Simulation summary

La<sub>2</sub>MnTiS<sub>6</sub> [#14] by r²SCAN shifted to the HSE06 gap -> refractive index extrapolated to infinite wavelength 2.96, ε<sub>∞</sub> 8.76, real part of the complex refractive index at 589 nm 3.73, long-wavelength birefringence 0.103, birefringence value (Δn) at λ = 589 nm 0.532, direct-transition absorption onset at α = 1 × 10⁴ cm⁻¹ 1.88 eV
YBiO<sub>3</sub> [#12] by r²SCAN shifted to the HSE06 gap -> refractive index extrapolated to infinite wavelength 2.16, ε<sub>∞</sub> 4.67, real part of the complex refractive index at 589 nm 2.24, long-wavelength birefringence 0.041, birefringence value (Δn) at λ = 589 nm 0.045, ν<sub>d</sub> 21
AgPtF<sub>6</sub> [#2] by r²SCAN shifted to the HSE06 gap -> refractive index extrapolated to infinite wavelength 2.22, ε<sub>∞</sub> 4.94, real part of the complex refractive index at 589 nm 2.68, long-wavelength birefringence 0.246, birefringence value (Δn) at λ = 589 nm 0.254, direct-transition absorption onset at α = 1 × 10⁴ cm⁻¹ 1.80 eV
Rb<sub>2</sub>Pd<sub>3</sub>PtO<sub>6</sub> [#166] by r²SCAN shifted to the HSE06 gap -> refractive index extrapolated to infinite wavelength 2.14, ε<sub>∞</sub> 4.58, real part of the complex refractive index at 589 nm 2.25, long-wavelength birefringence 0.353, birefringence value (Δn) at λ = 589 nm 0.437, ν<sub>d</sub> 12